Formula; Space group; Case; Functional; Remark; Result
ScZrNi2; No. 225; -; AM05; -; "density of electronic states g(E) within roughly 0.2 eV on either side of the Fermi level 0.871 states/eV per atom; average Fermi velocity 3.850 10⁵ m/s"
V2Pt3Zn; P4/mmm; -; r²SCAN; -; "density of electronic states g(E) within roughly 0.2 eV on either side of the Fermi level 0.558 states/eV per atom; polarization-averaged intraband plasma energy 5.075 eV; ωp (basal plane) 5.254 eV; Drude plasma energy ħω_p along the c axis 4.694 eV; direction-averaged ρλ 10.08 10⁻¹⁶ Ω m²; basal-plane ρλ 9.074 10⁻¹⁶ Ω m²"
YCuIn5; P4/mmm; -; PBEsol+SOC; -; density of electronic states g(E) within roughly 0.2 eV on either side of the Fermi level 0.424 states/eV per atom
Zr2VAl3; No. 166; -2.4% uniaxial strain along [0001]; LDA; -; "density of electronic states g(E) within roughly 0.2 eV on either side of the Fermi level 1.039 states/eV per atom; largest atomic spin magnetic moment 0.000 μ_B"
Sr2AuAl; No. 160; on the lattice of Sr2PdAl; r²SCAN+D3(BJ)-ATM+SOC; -; "density of electronic states g(E) within roughly 0.2 eV on either side of the Fermi level 0.826 states/eV per atom; average Fermi velocity 3.543 10⁵ m/s"
CaRh3GaGe; P-6m2; -; r²SCAN+D3(BJ)-ATM+SOC; doubtful; density of electronic states g(E) within roughly 0.2 eV on either side of the Fermi level 0.531 states/eV per atom
Ga3AlP2Bi2; No. 160; -; HSE06; -; density of electronic states g(E) within roughly 0.2 eV on either side of the Fermi level 0.047 states/eV per atom
TiMo2Co; Imm2; -; optB88-vdW; -; "density of electronic states g(E) within roughly 0.2 eV on either side of the Fermi level 1.007 states/eV per atom; average Fermi velocity 2.918 10⁵ m/s; spin polarisation in the vicinity of the Fermi level -6.03 %; largest atomic spin magnetic moment 1.093 μ_B"
La3GeTe2; No. 164; -; WC; -; density of electronic states g(E) within roughly 0.2 eV on either side of the Fermi level 0.397 states/eV per atom
GaAl3N3As; No. 6; +1.6% uniaxial strain along [100], other dimensions held; r²SCAN+D4; -; "density of electronic states g(E) within roughly 0.2 eV on either side of the Fermi level 0.049 states/eV per atom; E(ε) − E(0) 2.924 meV/atom; axial stress under uniaxial loading (tensile positive) 4.528 GPa"
TaIrNi; No. 194; -; HISS; -; density of electronic states g(E) within roughly 0.2 eV on either side of the Fermi level 0.180 states/eV per atom
Ag2In5Al; No. 139; -; LDA; -; density of electronic states g(E) within roughly 0.2 eV on either side of the Fermi level 0.452 states/eV per atom
HfTiSi2; No. 38; -; r²SCAN; -; "density of electronic states g(E) within roughly 0.2 eV on either side of the Fermi level 0.292 states/eV per atom; average Fermi velocity 3.983 10⁵ m/s; polarization-averaged intraband plasma energy 3.270 eV; direction-averaged ρλ 23.84 10⁻¹⁶ Ω m²"
Ba2Rh2Zn; No. 71; -; HSE06; -; density of electronic states g(E) within roughly 0.2 eV on either side of the Fermi level 0.326 states/eV per atom
Ir2CuNi; No. 119; -; HSE06; -; "density of electronic states g(E) within roughly 0.2 eV on either side of the Fermi level 0.644 states/eV per atom; average Fermi velocity 4.217 10⁵ m/s"
PtIn2; Fm-3m; +2.25% uniaxial strain along [110]; WC; -; "density of electronic states g(E) within roughly 0.2 eV on either side of the Fermi level 0.383 states/eV per atom; average Fermi velocity 11.25 10⁵ m/s; E(ε) − E(0) 2.836 meV/atom; axial stress under uniaxial loading (tensile positive) 1.831 GPa"